Calculated properties

Task: estimate the DFT-HSE06 result for Cs₂K₂ZnP₂ (space group No. 166) (under biaxial strain of -0.75% in the (112̄0) plane).
Answer: calculated E_gap 1.6 eV

Q: What does rev-vdW-DF2 give for ordered HfZn₀.₅Cd₀.₅ (space group No. 123) (remark: doubtful: it includes the strain energy of another functional's geometry)?
A: The formation energy per atom is -0.1 eV per atom.

Task: estimate the DFT-PBEsol result for Rb2TaSCl5 (space group I4mm) (remark: doubtful).
Answer: directionally averaged hole effective mass (harmonic mean) 1.615 m_e

Task: estimate the optB88-vdW result for KNa₂ZnH₅ (space group No. 71).
Answer: calculated E_gap 1.0 eV

Q: What does DFT-r2SCAN give for BaSrPb₄Te₆ (space group No. 12)?
A: The calculated E_gap is 1.6 eV.

Q: What does PET-OMat-S (machine-learned potential) give for L12 Au₃Cu ([110], [001] shear strain component = +1.2%) (remark: without LO-TO splitting)?
A: The highest Γ-point phonon frequency is 154 cm⁻¹.

Task: estimate the DFT-PBEsol result for TaCu (space group Cmcm).
Answer: softest optical mode frequency at q = 0 (negative if unstable) 93.81 cm⁻¹, total EPC strength λ 0.753 and mean free path of electrons at room temperature 3.062 nm

Task: estimate the DFT (LDA) result for Cs₂AuP (space group No. 63).
Answer: volume per atom 31 A^3/atom